[r2SCAN molecular dynamics] α-cristobalite SiO2(101) with 4.9 ≡Si–OH per nm² and 4.9 added HF per nm², recoil ejection of F from the surface, kick along the outward normal to the F atom, which has no covalent bonds to the surface and lies 1.97 Å below the highest atom, 1.63 nm² cell at 0 K, one trajectory after a recoil of 3.608 eV (remark: may be off, as the trajectory didn't conserve energy well): angle between the HF velocity and the surface normal at the moment of escape = 13 degrees, in-plane translational energy of HF on leaving the surface = 0.03 eV, internal kinetic energy E_kin,int of HF on clearing the surface = 0.22 eV, slab kinetic energy as HF clears the surface = 0.75 eV, largest displacement of any substrate atom when the HF fragment breaks free of the surface = 2.54 Å
[r2SCAN molecular dynamics] Cl-modified hydroxylated m-HfO2(-111) (2.3 terminal + 2.3 bridging OH/nm², 3.1 OH/nm² replaced by Cl), recoil ejection of HfCl2 from the surface, one trajectory at a recoil energy of 18.42 eV, collective outward-normal kick to HfCl2 including bridging ligands, 5 Hf-O and 3 Cl-Hf surface bonds, Hf 1.83 Å below the highest atom, 1.31 nm² cell, 0 K: angle between the HfCl2O velocity and the surface normal at the moment of escape = 52 degrees, in-plane translational energy of HfCl2O on leaving the surface = 1.21 eV, internal kinetic energy E_kin,int of HfCl2O on clearing the surface = 0.68 eV, slab kinetic energy as HfCl2O clears the surface = 2.44 eV, largest displacement of any substrate atom when the HfCl2O fragment breaks free of the surface = 0.85 Å
[r2SCAN molecular dynamics] (10-10) surface of wurtzite ZnO, originally clean, then Cl-substituted (O replaced by 2 Cl, 1.5 per nm²), recoil ejection of Zn from the surface, out-of-plane outward kick to Zn, recoil energy 13.85 eV, surface bonds 2 Zn-O and 2 Zn-Cl, 2.85 Å below the highest atom, 1.34 nm² cell, T 0 K, one MD run: angle between the ZnCl velocity and the surface normal at the moment of escape = 4 degrees, in-plane translational energy of ZnCl on leaving the surface = 0.01 eV, internal kinetic energy E_kin,int of ZnCl on clearing the surface = 0.07 eV, slab kinetic energy as ZnCl clears the surface = 1.49 eV, largest displacement of any substrate atom when the ZnCl fragment breaks free of the surface = 1.45 Å
[r2SCAN molecular dynamics] initially bare Al(110), then modified (added Br: 6.7 per nm²), recoil ejection of Al from the surface, kick along the outward normal to the Al atom, which has 7 Al-Al and 2 Al-Br bonds to the surface and lies 2.24 Å below the highest atom, 0.90 nm² cell at 0 K, one trajectory after a recoil of 9.541 eV: angle between the AlBr2 velocity and the surface normal at the moment of escape = 2 degrees, in-plane translational energy of AlBr2 on leaving the surface = 0.00 eV, internal kinetic energy E_kin,int of AlBr2 on clearing the surface = 2.81 eV, slab kinetic energy as AlBr2 clears the surface = 1.21 eV, largest displacement of any substrate atom when the AlBr2 fragment breaks free of the surface = 0.32 Å